Relaxed structures from a DFT study of phenol adsorbed on bare Si(100), with buckled dimers (p(2×2))

They can include metastable forms and reference structures, such as a clean host or a free molecule. Learned potentials proposed many of the starting structures, and made any amorphous part.

A slab (C6H22OSi56), relaxed in r2SCAN+rVV10 with the first 32 atoms held:
85
Lattice="10.8715 0 0 0 10.8715 0 0 0 30" pbc="T T F"
H 0.814 0.797 5.007
H 6.227 0.815 5
H 1.92 1.904 5.007
H 7.338 1.927 5
H 3.515 3.532 5.007
H 8.969 3.509 5
H 4.622 4.638 5.007
H 10.08 4.62 5
H 6.25 6.233 5.007
H 0.791 6.251 5
H 7.356 7.339 5.007
H 1.903 7.362 5
H 3.533 8.945 5
H 8.951 8.968 5.007
H 4.644 10.056 5
H 10.057 10.074 5.007
Si 0 0 5.929
Si 5.436 0 5.929
Si 2.718 2.718 5.929
Si 8.154 2.718 5.929
Si 0 5.436 5.929
Si 5.436 5.436 5.929
Si 2.718 8.154 5.929
Si 8.154 8.154 5.929
Si 4.077 1.359 7.287
Si 9.513 1.359 7.287
Si 1.359 4.077 7.287
Si 6.795 4.077 7.287
Si 4.077 6.795 7.287
Si 9.513 6.795 7.287
Si 1.359 9.513 7.287
Si 6.795 9.513 7.287
Si 5.498 2.676 8.632
Si 10.81 2.761 8.63
Si 2.698 5.483 8.638
Si 2.738 10.827 8.636
Si 8.174 0.007 8.653
Si 8.131 5.431 8.654
Si 0.034 8.152 8.654
Si 5.403 8.154 8.655
Si 1.308 1.336 9.845
Si 4.133 4.105 9.846
Si 6.744 6.773 9.991
Si 9.561 9.534 9.985
Si 6.849 1.342 10.082
Si 9.458 4.096 10.077
Si 1.378 6.841 10.096
Si 4.059 9.469 10.09
Si 2.722 2.72 10.997
Si 0.064 0.036 11.347
Si 8.155 8.155 11.253
Si 5.372 5.397 11.362
Si 10.812 5.5 11.405
Si 5.489 10.808 11.406
Si 8.158 2.719 11.542
Si 2.716 8.163 11.597
Si 3.991 1.397 12.411
Si 1.428 4.024 12.406
Si 9.499 6.943 12.777
Si 6.81 9.372 12.775
Si 9.657 1.403 12.864
Si 6.66 4.025 12.878
Si 4.122 6.711 12.901
Si 1.309 9.618 12.903
Si 7.436 6.128 13.543
Si 8.877 10.177 13.544
Si 4.692 3.077 13.838
Si 3.08 4.763 13.845
Si 2.364 0.663 13.883
Si 0.725 2.366 13.855
Si 5.875 7.696 14.185
Si 10.44 8.612 14.199
C 3.737 2.642 15.524
C 2.627 3.762 15.517
C 3.137 1.192 15.613
C 1.174 3.175 15.584
H 0.464 3.97 15.822
H 3.945 0.499 15.863
H 4.366 2.774 16.408
H 2.752 4.388 16.405
C 1.11 2.103 16.615
C 2.055 1.149 16.652
H 2.03 0.341 17.377
O 0.024 2.188 17.436
H 0.009 1.413 18.009

A slab (C6H22OSi56), relaxed in r2SCAN+rVV10 with the first 32 atoms held:
85
Lattice="10.8715 0 0 0 10.8715 0 0 0 30" pbc="T T F"
H 0.814 0.797 5.007
H 6.227 0.815 5
H 1.92 1.904 5.007
H 7.338 1.927 5
H 3.515 3.532 5.007
H 8.969 3.509 5
H 4.622 4.638 5.007
H 10.08 4.62 5
H 6.25 6.233 5.007
H 0.791 6.251 5
H 7.356 7.339 5.007
H 1.903 7.362 5
H 3.533 8.945 5
H 8.951 8.968 5.007
H 4.644 10.056 5
H 10.057 10.074 5.007
Si 0 0 5.929
Si 5.436 0 5.929
Si 2.718 2.718 5.929
Si 8.154 2.718 5.929
Si 0 5.436 5.929
Si 5.436 5.436 5.929
Si 2.718 8.154 5.929
Si 8.154 8.154 5.929
Si 4.077 1.359 7.287
Si 9.513 1.359 7.287
Si 1.359 4.077 7.287
Si 6.795 4.077 7.287
Si 4.077 6.795 7.287
Si 9.513 6.795 7.287
Si 1.359 9.513 7.287
Si 6.795 9.513 7.287
Si 8.143 0.013 8.645
Si 5.478 2.678 8.641
Si 10.822 2.768 8.641
Si 2.708 5.445 8.644
Si 8.171 5.42 8.646
Si 0.034 8.113 8.642
Si 5.4 8.191 8.641
Si 2.728 10.864 8.646
Si 1.333 1.388 9.898
Si 4.105 4.064 9.909
Si 6.784 6.81 9.906
Si 9.519 9.489 9.914
Si 6.82 1.352 10.092
Si 9.495 4.093 10.112
Si 1.365 6.769 10.085
Si 4.066 9.528 10.086
Si 0 0.001 11.225
Si 2.716 2.723 11.228
Si 5.48 5.405 11.23
Si 8.174 8.123 11.244
Si 5.437 0.011 11.483
Si 8.147 2.718 11.524
Si 0 5.444 11.518
Si 2.706 8.154 11.469
Si 4.075 1.5 12.747
Si 4.157 6.732 12.693
Si 6.833 9.424 12.74
Si 1.224 9.511 12.742
Si 9.662 1.353 12.767
Si 1.346 3.919 12.77
Si 6.69 4.119 12.792
Si 9.485 6.915 12.78
Si 2.026 0.692 13.482
Si 3.412 4.685 13.513
Si 8.913 10.148 13.509
Si 5.973 7.574 13.918
Si 7.691 5.923 13.954
Si 0.447 2.258 14.221
Si 5.014 3.135 14.19
Si 10.477 8.567 14.2
C 5.707 7.698 15.844
C 7.771 5.819 15.913
H 4.896 8.375 16.111
H 8.536 5.112 16.231
C 5.402 6.292 16.243
C 6.392 5.385 16.308
C 8.042 7.213 16.387
C 7.049 8.111 16.37
O 4.081 6.043 16.465
H 6.21 4.356 16.59
H 3.974 5.095 16.618
H 9.04 7.475 16.714
H 7.196 9.138 16.681

A slab (C6H22OSi56), relaxed in r2SCAN+rVV10 with the first 32 atoms held:
85
Lattice="10.8715 0 0 0 10.8715 0 0 0 30" pbc="T T F"
H 0.814 0.797 5.007
H 6.227 0.815 5
H 1.92 1.904 5.007
H 7.338 1.927 5
H 3.515 3.532 5.007
H 8.969 3.509 5
H 4.622 4.638 5.007
H 10.08 4.62 5
H 6.25 6.233 5.007
H 0.791 6.251 5
H 7.356 7.339 5.007
H 1.903 7.362 5
H 3.533 8.945 5
H 8.951 8.968 5.007
H 4.644 10.056 5
H 10.057 10.074 5.007
Si 0 0 5.929
Si 5.436 0 5.929
Si 2.718 2.718 5.929
Si 8.154 2.718 5.929
Si 0 5.436 5.929
Si 5.436 5.436 5.929
Si 2.718 8.154 5.929
Si 8.154 8.154 5.929
Si 4.077 1.359 7.287
Si 9.513 1.359 7.287
Si 1.359 4.077 7.287
Si 6.795 4.077 7.287
Si 4.077 6.795 7.287
Si 9.513 6.795 7.287
Si 1.359 9.513 7.287
Si 6.795 9.513 7.287
Si 8.144 0.01 8.645
Si 5.47 2.683 8.64
Si 10.834 2.76 8.642
Si 8.167 5.425 8.645
Si 2.703 5.452 8.647
Si 0.051 8.102 8.64
Si 5.395 8.189 8.642
Si 2.727 10.864 8.646
Si 1.351 1.392 9.914
Si 4.092 4.066 9.91
Si 6.77 6.802 9.911
Si 9.541 9.484 9.893
Si 6.807 1.35 10.082
Si 9.507 4.103 10.092
Si 1.376 6.775 10.112
Si 4.05 9.521 10.086
Si 2.69 2.764 11.246
Si 5.408 5.455 11.244
Si 8.155 8.154 11.222
Si 0.005 10.867 11.219
Si 8.156 2.725 11.476
Si 0 5.43 11.527
Si 2.725 8.153 11.517
Si 5.435 10.865 11.47
Si 9.636 1.35 12.724
Si 4.027 1.445 12.712
Si 6.706 4.119 12.745
Si 6.79 9.379 12.736
Si 1.4 3.978 12.805
Si 4.205 6.773 12.777
Si 9.507 6.947 12.768
Si 1.199 9.499 12.765
Si 1.969 0.697 13.492
Si 7.432 6.199 13.505
Si 8.839 10.174 13.478
Si 4.864 3.257 13.949
Si 3.221 4.981 13.953
Si 0.404 2.272 14.149
Si 5.851 7.767 14.201
Si 10.411 8.604 14.219
C 4.952 3.027 15.887
C 3.156 5.154 15.909
H 5.626 2.217 16.161
H 2.461 5.936 16.213
C 3.54 2.766 16.321
C 2.686 3.81 16.352
C 5.426 4.367 16.356
C 4.563 5.39 16.36
H 3.242 1.77 16.627
H 1.031 2.891 16.622
H 6.463 4.492 16.647
O 1.39 3.787 16.731
H 4.857 6.389 16.656

A slab (C6H22OSi56), relaxed in r2SCAN+rVV10 with the first 32 atoms held:
85
Lattice="10.8715 0 0 0 10.8715 0 0 0 30" pbc="T T F"
H 0.814 0.797 5.007
H 6.227 0.815 5
H 1.92 1.904 5.007
H 7.338 1.927 5
H 3.515 3.532 5.007
H 8.969 3.509 5
H 4.622 4.638 5.007
H 10.08 4.62 5
H 6.25 6.233 5.007
H 0.791 6.251 5
H 7.356 7.339 5.007
H 1.903 7.362 5
H 3.533 8.945 5
H 8.951 8.968 5.007
H 4.644 10.056 5
H 10.057 10.074 5.007
Si 0 0 5.929
Si 5.436 0 5.929
Si 2.718 2.718 5.929
Si 8.154 2.718 5.929
Si 0 5.436 5.929
Si 5.436 5.436 5.929
Si 2.718 8.154 5.929
Si 8.154 8.154 5.929
Si 4.077 1.359 7.287
Si 9.513 1.359 7.287
Si 1.359 4.077 7.287
Si 6.795 4.077 7.287
Si 4.077 6.795 7.287
Si 9.513 6.795 7.287
Si 1.359 9.513 7.287
Si 6.795 9.513 7.287
Si 8.152 0.005 8.648
Si 5.471 2.678 8.637
Si 10.836 2.758 8.639
Si 8.161 5.422 8.64
Si 2.702 5.46 8.643
Si 0.044 8.114 8.64
Si 5.394 8.184 8.645
Si 2.727 10.869 8.653
Si 1.334 1.388 9.928
Si 4.08 4.06 9.895
Si 6.773 6.798 9.92
Si 9.557 9.502 9.919
Si 6.803 1.333 10.077
Si 9.5 4.098 10.074
Si 1.381 6.795 10.101
Si 4.056 9.518 10.086
Si 2.725 2.743 11.238
Si 5.419 5.407 11.246
Si 8.161 8.147 11.226
Si 0.042 10.85 11.266
Si 8.172 2.696 11.452
Si 10.856 5.455 11.479
Si 2.698 8.188 11.524
Si 5.433 10.856 11.478
Si 3.969 1.397 12.681
Si 9.638 1.352 12.732
Si 6.735 4.07 12.732
Si 4.201 6.8 12.74
Si 6.804 9.367 12.734
Si 1.308 3.961 12.755
Si 9.537 6.958 12.763
Si 1.27 9.594 12.828
Si 7.489 6.139 13.478
Si 8.876 10.17 13.455
Si 3.269 4.843 13.563
Si 4.917 3.149 13.916
Si 2.182 0.585 13.99
Si 0.425 2.261 14.127
Si 5.898 7.686 14.163
Si 10.445 8.617 14.202
O 6.691 0.816 15.621
H 4.68 9.941 15.641
H 6.819 10.729 15.58
C 4.4 0.118 15.705
C 5.352 1.066 15.7
C 5.043 2.525 15.749
C 2.948 0.467 15.786
H 5.839 3.066 16.267
H 2.388 10.578 16.338
C 2.749 1.818 16.395
C 3.7 2.76 16.375
H 3.522 3.731 16.823
H 1.793 2.025 16.861

A slab (C6H22OSi56), relaxed in r2SCAN+rVV10 with the first 32 atoms held:
85
Lattice="10.8715 0 0 0 10.8715 0 0 0 30" pbc="T T F"
H 0.814 0.797 5.007
H 6.227 0.815 5
H 1.92 1.904 5.007
H 7.338 1.927 5
H 3.515 3.532 5.007
H 8.969 3.509 5
H 4.622 4.638 5.007
H 10.08 4.62 5
H 6.25 6.233 5.007
H 0.791 6.251 5
H 7.356 7.339 5.007
H 1.903 7.362 5
H 3.533 8.945 5
H 8.951 8.968 5.007
H 4.644 10.056 5
H 10.057 10.074 5.007
Si 0 0 5.929
Si 5.436 0 5.929
Si 2.718 2.718 5.929
Si 8.154 2.718 5.929
Si 0 5.436 5.929
Si 5.436 5.436 5.929
Si 2.718 8.154 5.929
Si 8.154 8.154 5.929
Si 4.077 1.359 7.287
Si 9.513 1.359 7.287
Si 1.359 4.077 7.287
Si 6.795 4.077 7.287
Si 4.077 6.795 7.287
Si 9.513 6.795 7.287
Si 1.359 9.513 7.287
Si 6.795 9.513 7.287
Si 8.133 0.025 8.643
Si 5.485 2.676 8.64
Si 10.834 2.752 8.643
Si 2.71 5.446 8.647
Si 8.161 5.418 8.648
Si 0.033 8.128 8.643
Si 5.402 8.188 8.645
Si 2.743 10.844 8.639
Si 1.353 1.355 9.889
Si 4.109 4.057 9.905
Si 6.766 6.794 9.92
Si 9.519 9.515 9.908
Si 6.811 1.352 10.109
Si 9.482 4.078 10.095
Si 1.374 6.793 10.082
Si 4.08 9.53 10.103
Si 10.826 0.061 11.234
Si 2.727 2.696 11.192
Si 8.102 8.201 11.214
Si 5.411 5.442 11.267
Si 5.448 -0.001 11.521
Si 8.153 2.716 11.538
Si 0.007 5.431 11.46
Si 2.733 8.144 11.496
Si 1.402 3.932 12.659
Si 9.438 6.869 12.698
Si 1.298 9.597 12.72
Si 9.6 1.3 12.813
Si 4.102 1.53 12.762
Si 6.619 4.06 12.79
Si 4.198 6.78 12.797
Si 6.891 9.45 12.783
Si 2.017 0.807 13.47
Si 7.365 6.149 13.476
Si 10.063 8.974 13.501
Si 3.31 4.805 13.716
Si 0.422 2.351 14.158
Si 5.879 7.778 14.153
Si 8.508 10.533 14.172
Si 4.971 3.164 14.256
O 2.455 5.078 15.494
H 1.83 4.319 15.566
H 10.697 5.398 15.74
C 1.784 6.279 15.826
C 0.406 6.296 15.928
H 3.649 7.333 15.971
C 2.57 7.395 16.053
C 10.662 7.496 16.28
H 9.583 7.533 16.379
C 1.938 8.584 16.392
C 0.552 8.639 16.507
H 2.538 9.467 16.574
H 0.061 9.567 16.77
